{"formula": "α-cristobalite SiO2(101) with 4.9 single silanols per nm²", "case": "loss peak (mostly the O-H stretch of weakly hydrogen-bonded OH bonded to Si) in the infrared difference spectrum (after less before, reacting groups only, field normal to the surface, 20 cm-1 line width) of the step O-SiMe3* + WF6 → O-WF5* + SiMe3F (earlier: SiMe3(NMe2) binds at O-H and loses NMe2 as HNMe2), 1.6 nm² cell", "xc": "r²SCAN+rVV10", "remark": "such values missed their lab check in r2SCAN+rVV10; the product may have lower forms", "vibrational frequency in the harmonic approximation [cm^-1]": 3692}